First-principles data

TPSS predicts that HfSnWGeO8 [No. 44] (remark: doubtful: it includes the strain energy of another functional's geometry) has an energy of mixing from HfSn2GeO8 and HfW2GeO8 in the Immm structure of 36.17 meV/atom.